According to r2SCAN+D3(BJ), C₃S₈ (P1̄) (P = 4.5 GPa) (remark: without LO-TO splitting) has an ω_max(Γ) of 1456 1/cm.